Within r²SCAN, neutral Ag_Pt (next to 3 Ag and 9 Pt) in AgPt3 [C2/m, No. 12] (36 atoms/cell) is found to have a mean outward shift of the defect site's first shell of neighbours of 0.008 Å and a largest shift of a host atom of 0.029 Å.
Neutral V_Fe in FeTa3 [Pm-3n, No. 223] (32 atoms/cell) was studied in r²SCAN, where its mean outward shift of the defect site's first shell of neighbours equals 0.053 Å and its largest shift of a host atom equals 0.057 Å.
Neutral Vac_V in V3P [Pm-3n, No. 223] (32 atoms/cell) was studied in r²SCAN, where its mean outward shift of the defect site's first shell of neighbours equals 0.006 Å and its largest shift of a host atom equals 0.129 Å.
Within r²SCAN, neutral V_Pb (site 1 of 2) in TiHfPb2O6 [Cm, No. 8] (30 atoms/cell) is found to have a mean outward shift of the defect site's first shell of neighbours of 0.291 Å and a largest shift of a host atom of 0.370 Å.
Within r²SCAN, neutral Mo_W in Mo7W [P4/mmm, No. 123] (32 atoms/cell) is found to have a mean outward shift of the defect site's first shell of neighbours of -0.002 Å and a largest shift of a host atom of 0.002 Å.
Neutral V_W in Pd2W [Immm, No. 71] (27 atoms/cell) was studied in r²SCAN, where its mean outward shift of the defect site's first shell of neighbours equals 0.004 Å and its largest shift of a host atom equals 0.068 Å.
Neutral V_Se (site 5 of 8) in ZrHf4S2Se8 [P3m1, No. 156] (45 atoms/cell) was studied in r2SCAN+D3(BJ), where its mean outward shift of the defect site's first shell of neighbours equals 0.306 Å and its largest shift of a host atom equals 0.330 Å.
Neutral V_Sc (next to 1 Ga, 4 Ru, 6 Sc and 3 Sn) in SnGaRu2Sc4 [R-3m, No. 166] (32 atoms/cell) was studied in r²SCAN, where its mean outward shift of the defect site's first shell of neighbours equals -0.167 Å and its largest shift of a host atom equals 1.135 Å.